DFT results

HSE06 on r2SCAN geometries (VASP) predicts that germanium replacing antimony at the intrinsic stacking fault on the (111) plane in cubic AlSb (aluminum antimonide) in F-43m (charge -1, relative to its site in the bulk on the polar fault's lower-energy side) (remark: not checked against measurements; uncertain by about 0.005 eV from the potential step across the fault) has a site energy (0.5 Å from the fault's middle towards the anion face, in hexagonal stacking) of 0.027 eV, a site energy (3.1 Å from the fault's middle towards the cation face, in hexagonal stacking) of 0.020 eV and a site energy (4.0 Å from the fault's middle towards the anion face, in cubic stacking) of 0.007 eV. RPBE on rescaled PBEsol geometries gives the solute element Al at the (100)-oriented free surface of cubic Cu (copper) in Fm-3m (unreconstructed, with the step along [011], on the vicinal (9 -1 1) surface with terraces 11.4 Å wide, one Al per 7.6 Å of step, relative to Al in place of a top-layer Cu atom in the terrace's middle) (remark: not checked against measurements) a site energy (in place of a step-edge Cu atom) of 0.06 eV, a site energy (in place of a top-layer Cu atom at the step's foot) of -0.10 eV, a site energy (attached to the step as an adatom, with the extra Cu atom at the bulk's energy) of 0.39 eV and a site energy (as an adatom on the terrace, with the extra Cu atom at the bulk's energy) of 0.84 eV. r2SCAN (VASP) predicts that Sc_Si at the ESF on the (111) plane in cubic Si (silicon) in Fd-3m (charge -1, relative to its site in the bulk) (remark: not checked against measurements; a lower structure may be missing) has a site energy (1.2 Å from the fault's middle, in cubic stacking) of -0.146 eV, a site energy (2.0 Å from the fault's middle, in hexagonal stacking) of -0.017 eV, a site energy (4.3 Å from the fault's middle, in hexagonal stacking) of -0.034 eV, a site energy (5.1 Å from the fault's middle, in cubic stacking) of -0.130 eV and a site energy (13.8 Å from the fault's middle, in cubic stacking) of 0.001 eV. PBEsol on rescaled r2SCAN geometries (VASP) gives N on C's site at the intrinsic stacking fault on (111) in SiC in F-43m (charge +1, relative to its site in the bulk on the polar fault's lower-energy side) (remark: not checked against measurements; uncertain by about 0.01 eV from the potential step across the fault) a site energy (0.3 Å from the fault's middle towards the anion face, in hexagonal stacking) of 0.181 eV, a site energy (2.2 Å from the fault's middle towards the cation face, in hexagonal stacking) of 0.044 eV and a site energy (4.7 Å from the fault's middle towards the cation face, in cubic stacking) of 0.007 eV. HSE06 on r2SCAN geometries (VASP) predicts that As_Ge at the ESF on the (111) plane in cubic Ge (germanium) in Fd-3m (charge +1, relative to its site in the bulk) (remark: not checked against measurements) has a site energy (1.2 Å from the fault's middle, in cubic stacking) of -0.010 eV and a site energy (2.0 Å from the fault's middle, in hexagonal stacking) of -0.029 eV. r2SCAN (VASP) gives antimony replacing gallium at the intrinsic stacking fault on the (111) plane in cubic GaAs (gallium arsenide) in F-43m (charge 0, relative to its site in the bulk) (remark: not checked against measurements) a site energy (0.4 Å from the fault's middle towards the cation face, in hexagonal stacking) of -0.264 eV, a site energy (2.9 Å from the fault's middle towards the anion face, in hexagonal stacking) of -0.055 eV, a site energy (3.7 Å from the fault's middle towards the cation face, in cubic stacking) of -0.178 eV and a site energy (10.2 Å from the fault's middle towards the cation face, in cubic stacking) of -0.009 eV. r2SCAN (VASP) predicts that rhenium replacing ruthenium at the intrinsic stacking fault on the (111) plane in cubic Ru (ruthenium) in Fm-3m (relative to its site in the bulk) (remark: not checked against measurements) has a site energy (1.1 Å from the fault's middle, in hexagonal stacking) of -0.048 eV, a site energy (3.2 Å from the fault's middle, in cubic stacking) of 0.007 eV, a site energy (5.4 Å from the fault's middle, in cubic stacking) of 0.008 eV and a site energy (9.8 Å from the fault's middle, in cubic stacking) of 0.009 eV. r2SCAN (VASP) gives Cu on Al's site at the intrinsic stacking fault on (111) in Al in Fm-3m (relative to its site in the bulk) (remark: not checked against measurements) a site energy (1.2 Å from the fault's middle, in hexagonal stacking) of 0.036 eV, a site energy (3.5 Å from the fault's middle, in cubic stacking) of 0.052 eV, a site energy (5.8 Å from the fault's middle, in cubic stacking) of -0.013 eV and a site energy (10.4 Å from the fault's middle, in cubic stacking) of -0.005 eV. r2SCAN (VASP) gives Bi on Au's site at the intrinsic stacking fault on (111) in Au in Fm-3m (relative to its site in the bulk) (remark: not checked against measurements) a site energy (1.2 Å from the fault's middle, in hexagonal stacking) of -0.123 eV, a site energy (3.6 Å from the fault's middle, in cubic stacking) of -0.053 eV, a site energy (6.0 Å from the fault's middle, in cubic stacking) of -0.012 eV and a site energy (10.7 Å from the fault's middle, in cubic stacking) of 0.000 eV. r2SCAN (VASP) gives Mg on B's site at the coherent twin boundary on (111) in BP in F-43m (a rotation twin, charge -1, relative to its site in the bulk on the polar fault's lower-energy side) (remark: not checked against measurements; uncertain by about 0.005 eV from the potential step across the fault) a site energy (1.0 Å from the fault's middle towards the anion face, in hexagonal stacking) of -0.092 eV, a site energy (1.6 Å from the fault's middle towards the cation face, in cubic stacking) of -0.202 eV, a site energy (3.6 Å from the fault's middle towards the anion face, in cubic stacking) of 0.121 eV, a site energy (4.3 Å from the fault's middle towards the cation face, in cubic stacking) of 0.023 eV and a site energy (6.9 Å from the fault's middle towards the cation face, in cubic stacking) of 0.002 eV. HSE06 on r2SCAN geometries (VASP) predicts that tin replacing arsenic at the intrinsic stacking fault on the (111) plane in cubic InAs (indium arsenide) in F-43m (charge -1, relative to its site in the bulk on the polar fault's lower-energy side) (remark: not checked against measurements; uncertain by about 0.005 eV from the potential step across the fault) has a site energy (0.4 Å from the fault's middle towards the anion face, in hexagonal stacking) of 0.019 eV, a site energy (3.1 Å from the fault's middle towards the cation face, in hexagonal stacking) of 0.029 eV and a site energy (4.0 Å from the fault's middle towards the anion face, in cubic stacking) of 0.005 eV. r2SCAN (VASP) predicts that aluminum replacing gallium at the intrinsic stacking fault on the (111) plane in cubic GaP (gallium phosphide) in F-43m (charge 0, relative to its site in the bulk) (remark: not checked against measurements) has a site energy (0.4 Å from the fault's middle towards the cation face, in hexagonal stacking) of -0.009 eV, a site energy (2.8 Å from the fault's middle towards the anion face, in hexagonal stacking) of -0.003 eV, a site energy (3.6 Å from the fault's middle towards the cation face, in cubic stacking) of -0.008 eV, a site energy (5.9 Å from the fault's middle towards the anion face, in cubic stacking) of -0.002 eV and a site energy (9.9 Å from the fault's middle towards the cation face, in cubic stacking) of 0.000 eV.